Computed values

* monoclinic ordered HfS1.25Te0.25Se0.5 (Cm): r²SCAN formation energy per atom -1.63 eV atom⁻¹
* ZnVO2S (P4/mmm): LDA net magnetic moment μ 0.08 μB per atom
* monoclinic Y2HfTiO7 (C2/m), C2/m atomic arrangement with 0% mixed pairs: WC formation energy per atom -3.63 eV atom⁻¹
* tetragonal YInN2 (P4/mmm): PBEsol lowest q = 0 optical phonon frequency ν_opt (minus sign if imaginary) 114.6 cm^-1
* hexagonal MoRu (P-6m2): r²SCAN (remark: doubtful: it includes the strain energy of another functional's geometry) relative total energy (Amm2 phase taken as zero) -96.15 meV atom⁻¹
* tetragonal HfS2 (P4_2/nmc): HSE06@PBE calculated smallest valence-to-conduction band gap at the same k-point 1.720 eV
* rhombohedral ordered ZnS0.5Se0.5 (R3m), under uniaxial strain of +2.25% in the [1-100] direction, other dimensions fixed: GLLB-SC calculated smallest valence-to-conduction band gap at the same k-point 2.299 eV
* D022 TaAl3 (I4/mmm): PBEsol (remark: doubtful: differences from other cells or methods may come from unequal k-meshes, smearings or other settings) lowest q = 0 optical phonon frequency ν_opt (minus sign if imaginary) 162.7 cm^-1